Computed values

Formula & Space group & System & Method & Zero-phonon energy for hole capture at a centre of charge 0 [eV] & Franck-Condon shift d$_{FC}$ for capture of a hole by a center of charge 0 [eV] & Average phonon energy for hole capture in charge state 0 [meV] & HR factor S, lower limit (h⁺ capture, charge state 0) & Classical barrier height E$_{b}$ for nonradiative h⁺ capture at q = 0 [eV] & Peak photon energy emitted if hole capture by the 0 charge state is radiative [eV] \\
\hline
orthorhombic O$_{4}$ScV & No. 63 & H interstitial & r2SCAN with HSE06 band edges & 3.45 & 1.15 & 95 & 12.1 & 1.15 & 2.30 \\